* RbLiZnO2 in I-4m2, (100) surface, 5.2 Å film: HSE calculated band gap Eg 2.28 eV
* GeN₂Sr in I4̄2d, No. 122, (110) face, 6.0 Å film: GGA-PBEsol surface formation energy 1.16 J/m²
* INbSe in F4̄3m, No. 216, (001) face, 10.7 Å film: GGA-PBEsol EA 4.45 eV
* Zr4PtGa in P4/mcc, (101) surface, 4.2 Å film: r²SCAN surface formation energy 1.77 J/m²
* AlTi₂ in Pnma, No. 62, (100) face, 10.2 Å film: LDA work function Φ 3.95 eV
* ordered Zn₀.₅Cd₀.₅As₄ in P1̄, No. 2: BEEF-vdW cell volume per atom 24.7 Å3/atom
* Ba₃Nb₂O₇ in I4/mmm, No. 139, Fe-for-Nb substitution, 1 in 4: r²SCAN DOS within ~0.4 eV of EF 0.187 states/eV per atom, spin polarisation in the vicinity of the Fermi level -44.02 %, total magnetization of the cell 3.724 μB, largest single-site spin moment (m_max) 3.651 μB
* GeIn₄S₃ in I4/mmm, No. 139, (100) face, 11.2 Å film: HSE calculated band gap Eg 0.00 eV
* Ba₆Ge₃SiSn₂Zn₆ in P6̄2m, No. 189: SOGGA (remark: doubtful: it includes the strain energy of another functional's geometry) formation energy per atom -0.47 eV per atom
* Sc3NiGa3Si2 in P31m, neutral Si vacancy, 27-atom cell, from the pure elements: PET-OMat-S (machine-learned potential) formation energy 1.37 eV
* Ga₅O₈Zn in I4̄m2, No. 119, neutral Ga vacancy defect (6-fold site), 28-atom cell, from the pure elements: GGA-PBEsol (remark: doubtful: it relaxed to a cell whose proportions differ from the given one's by over 8%) formation energy 2.28 eV
* Br₆CoCs₂Sc in P3̄m1, No. 164, (101̄0) face, 13.1 Å film: GGA-PBEsol calculated band gap Eg 0.90 eV